- CdSn2I4Br2 (space group C2/m): rVV10 formation energy -0.95 eV/atom